First-principles data

We ran MACE-MPA-0 (machine-learned potential) on the (100) facet of ScBN$_2$ (C2/m, #12) (10.1 Å film) and found that its specific surface energy is 1.46 J m-2.
When the (110) surface of Ni (Fm-3m) (4.9 Å film) is calculated with EAM (force field), the specific surface energy is 1.97 J m-2. Measurements on Ni (Fm-3m) find a mean surface energy of 1.9 J/m² (solid-vapour, near melting point).
When the (110) facet of B2 CoFe (Pm$\bar{3}$m, #221) (6.0 Å film) is calculated with GGA-PBE, the specific surface energy is 2.34 J m-2.
When the (11$\bar{2}$0) facet of Mg$_2$SSe (R3m, #160) (18.2 Å film) is calculated with PET-OMAD-S (machine-learned potential), the specific surface energy is 0.52 J m-2.
When the (100) facet of Ga$_2$AlSb$_3$ (Imm2, #44) (6.5 Å film) is calculated with optB88-vdW (remark: doubtful: it includes the strain energy of another functional's geometry), the specific surface energy is 0.64 J m-2.
We ran PET-OMAD-S (machine-learned potential) on the (010) facet of ScGe (scandium monogermanide) (Cmcm, #63) (10.1 Å film) and found that its specific surface energy is 1.06 J m-2.
When the (100) CeCo2Si2 surface (I4/mmm, no. 139) (7.8 Å thick film) is calculated with PET-OMat-S (machine-learned potential), the specific surface energy is 1.65 J m-2.
When the (0001) facet of ScCd$_3$ (P6$_3$/mmc, #194) (9.6 Å film) is calculated with SevenNet-l3i5 (machine-learned potential), the specific surface energy is 0.65 J m-2.